Simulation summary

monoclinic TiPt₂S₂Se₄ in C2/m, monoclinic | rVV10 | ΔHf -0.64 eV atom⁻¹